Computed values

Ir(111), with a quarter layer of O in fcc hollows (2×2), surface Ir atom (bonded to 9 Ir, and to O of the adsorbate; 1.2 Å below the adsorbate-free surface's top heavy atom) beside intact adsorbed SiMe3(OH), coverage 0.98 per nm² by r²SCAN+rVV10 → lower end of the Ir–Ir bond-length range 2.70 angstrom, upper end of the Ir–Ir bond-length range 2.74 angstrom, iridium–oxygen bond distance to the adsorbate 2.20 angstrom